First-principles data

| Formula | Symmetry | Case | Method | Remark | Result |
|---|---|---|---|---|---|
| Pu | Fddd, #70 | +2.4% isotropic strain within the (010) plane | MACE-MPA-0 (machine-learned potential) | - | min. optical phonon freq. at Γ (imag. as negative) 127.8 cm^-1 |
| Sc2FeTl4Sn2 intermetallic | I4/mmm, #139 | - | r2SCAN | doubtful; without LO-TO splitting | highest optical phonon frequency at Γ 191 cm^-1 |
| ordered NbGa0.5Al1.5 | R-3m, #166 | - | AM05 | - | ΔH_f -0.28 eV/atom |
| vanadium rhenium silicide (V3Re4Si) | Pmmm, #47 | - | MACE-MPA-0 (machine-learned potential) | - | bulk modulus 319 GPa |
| Ti4RuFe3 intermetallic | I4/mmm, #139 | I4/mmm chemical order, 42% hetero-pairs | MS-PBEl | doubtful: it includes the strain energy of another functional's geometry | ΔH_f -0.54 eV/atom |
| ordered KLi2Sb0.5As0.5 | Pmm2, #25 | +2.25% biaxial strain parallel to (001), zero out-of-plane strain | DD-r2SCANH | - | calculated E_g (direct) 1.748 eV; median optical transition energy 4.538 eV |
| Na2LiSbSe4 | I-4 | - | WC | doubtful: it relaxed to a cell whose proportions differ from the given one's by over 8% | ΔH_f -0.70 eV/atom |
| Pd6PTe2 | I4mm, #107 | - | PBEsol | - | cell volume per atom 17.7 Å3/atom |